First-principles data

formula  symmetry  case  method  result
niobium diselenide (NbSe2)  -  atomically thin sheet, bilayer, one layer rotated by 180°, Se directly above Se  DFT-LDA  N(E) within ~0.2 eV of EF 0.896 states/eV per atom
tin(IV) selenide (SnSe2)  -  atomically thin sheet  HSE06@PBE  ionisation energy 6.40 eV
tetragonal TiWCo4Al2  P4/mmm, no. 123  (2+2) SL  PET-OMat-S (machine-learned potential)  V/N 12.7 Å^3/atom
Ta3Ti  Cmmm  -  rSCAN  N(E) within ~0.4 eV of EF 1.466 states/eV per atom